{"compound": "NbFe", "space_group": "R-3m", "method": "r2SCAN meta-GGA", "density of states at the Fermi energy [per eV per atom]": 0.76}
{"compound": "CaIr2Ge4", "space_group": "Pnma", "method": "r2SCAN meta-GGA", "density of states at the Fermi energy [per eV per atom]": 0.28}